* Na₅Ce₃O₈ in R3̄m, rhombohedral: r2SCAN+U plasma energy 0.29 eV, √⟨v_F²⟩ 0.30 ×10⁵ m/s, ρλ 184 ×10⁻¹⁶ Ω m², smallest principal plasma frequency 0.05 eV, Drude plasma energy (maximum over directions) 0.36 eV, ρ × λ (best axis) 124 ×10⁻¹⁶ Ω m²
* La₂Ir₄ZnSn₃ in P4̄m2, tetragonal: r²SCAN atomic volume 21.2 Å^3/atom
* Sr₄Al₃Sn in Pmm2, orthorhombic: r²SCAN electric field gradient Vzz at Sn -4.90 ×10²¹ V/m², electric field gradient asymmetry η at the tin nucleus 0.82
* CaYPt₂Ga₂ in P3̄m1, trigonal: r²SCAN nearest-neighbour Pt–Ga distance 2.53 Å, nearest-neighbour Y–Pt distance 3.03 Å, nearest-neighbour Ca–Ga distance 3.19 Å
* MnFe3 in P63/mmc: r²SCAN plasma energy 2.44 eV, √⟨v_F²⟩ 1.93 ×10⁵ m/s, ρλ 19.3 ×10⁻¹⁶ Ω m², smallest principal plasma frequency 2.42 eV, Drude plasma energy (maximum over directions) 2.50 eV, ρ × λ (best axis) 19.3 ×10⁻¹⁶ Ω m²
* V₂O₃(OH) in Pm, monoclinic: r2SCAN+U electric field gradient Vzz at H 3.48 ×10²¹ V/m², electric field gradient asymmetry η at the hydrogen nucleus 0.07, magnitude of e²qQ/h at the H site 0.240 MHz, highest nuclear quadrupole resonance frequency of hydrogen 0.184 MHz
* Sc₂MgIn₅ in Pbam, orthorhombic: r²SCAN spectral extent of optical hyperbolicity 0.00 eV, mean imaginary part of the interband dielectric function from 800 to 2500 nm 33
* Y12Ni6Ga in Im-3: r²SCAN electric field gradient Vzz at Y -3.48 ×10²¹ V/m², electric field gradient asymmetry η at the yttrium nucleus 0.47, electric field gradient Vzz at Ni -6.04 ×10²¹ V/m², electric field gradient asymmetry η at the nickel nucleus 0.89, magnitude of e²qQ/h at the Ni site 23.7 MHz, highest nuclear quadrupole resonance frequency of nickel 13.3 MHz
* ZrRh4Zn2Si in P4/mmm: r²SCAN 450 nm reflectance 54 %, 550 nm reflectance 52 %, 633 nm reflectance 50 %, 650 nm reflectance 49 %
* La₂Ni₃AgSi₄ in P4̄m2, tetragonal: r²SCAN nearest-neighbour Ni–Si distance 2.36 Å, nearest-neighbour Ag–Si distance 2.50 Å, nearest-neighbour La–Si distance 3.15 Å
* Co₂PdPtGe₂ in P4mm, tetragonal: r²SCAN N(EF) 0.27 per eV per atom
* Hf₄Ir₃Zn in I4/mmm, tetragonal: r²SCAN formation enthalpy -0.81 eV/atom
* Ba₂BiAlTe₅ in Cmc2₁, orthorhombic: r2SCAN+rVV10 Ba 5p PDOS per atom integrated over occupied states 6.0, barycentre of the filled part of the Ba 5p band referenced to the valence band edge Ev -12.79 eV, Bi 6s PDOS per atom integrated over occupied states 2.0, barycentre of the filled part of the Bi 6s band referenced to the valence band edge Ev -10.29 eV, Bi 6p PDOS per atom integrated over occupied states 2.5, Al 3p PDOS per atom integrated over occupied states 1.9
* Y₄CNS₂ in P2/m, monoclinic: r²SCAN Y 4d PDOS per atom integrated over occupied states 1.7, mean energy of the filled yttrium 4d states measured from the Fermi level -3.47 eV, C 2p PDOS per atom integrated over occupied states 3.4, mean energy of the filled carbon 2p states measured from the Fermi level -2.17 eV, N 2p PDOS per atom integrated over occupied states 4.2, mean energy of the filled nitrogen 2p states measured from the Fermi level -3.57 eV
* Sc3MnB7 in Cmcm: r²SCAN elastic stiffness C11 422 GPa, elastic stiffness C12 85.2 GPa, elastic stiffness C13 75.1 GPa, elastic stiffness C22 380 GPa, elastic stiffness C23 84.1 GPa, elastic stiffness C33 475 GPa
* SmPtGe in Pnma, orthorhombic: r²SCAN atomic volume 20.2 Å^3/atom
* La₂GaSn₂ in C2/m, monoclinic: r²SCAN unscreened Drude plasma energy 1.54 eV, smallest principal value of unscreened ħω_p 1.28 eV, energy of the lowest plasmon mode 12.95 eV, solar absorptance of an opaque sample 49 %, visible light transmittance of a 10 nm film 23 %, spectral extent of optical hyperbolicity 0.00 eV
* BaSbBr in P2₁/m, monoclinic: r2SCAN+rVV10 compression modulus 35 GPa
* Y₂MgGeC in P4/mmm, tetragonal: r²SCAN formation enthalpy -0.59 eV/atom
* Pr2InGe2 in P4/mbm: r²SCAN average Bader volume of Pr 22.5 Å³, average Bader volume of In 29.3 Å³, average Bader volume of Ge 26.3 Å³
* CaPtAu₂ in P4/mmm, tetragonal: r²SCAN absorptive part of the interband relative permittivity at 3 eV 11, absorptive part of the interband relative permittivity at 5 eV 5.8
* La₃Cu₄Si₄ in Immm, orthorhombic: r²SCAN resistivity × MFP, worst axis 46.5 ×10⁻¹⁶ Ω m²
* AgGa₅Al₄ in C2/m, monoclinic: r²SCAN Ag 4d PDOS per atom integrated over occupied states 9.7, mean energy of the filled silver 4d states measured from the Fermi level -5.97 eV, Ga 4s PDOS per atom integrated over occupied states 1.2, mean energy of the filled gallium 4s states measured from the Fermi level -5.80 eV, Ga 4p PDOS per atom integrated over occupied states 2.0, mean energy of the filled gallium 4p states measured from the Fermi level -3.93 eV
* B2 RuAl in Pm-3m: r²SCAN compression modulus 223 GPa [experimental value: bulk modulus 208 GPa]